Computed values

- O vacancy with added N near the amorphous Al₂O₃/amorphous InGaZn₄O₇ interface, 0.2 Å into the amorphous InGaZn4O7 from interface 2: r2SCAN meta-GGA (remark: one site in one model; a metastable level in HSE06; the glass itself may hold the carrier; includes a wider rearrangement of the stack; the same calculation in HSE06 missed its lab check) Fermi level above the amorphous InGaZn₄O₇ VBM at which charge states +3 and +2 have equal formation energy 0.30 eV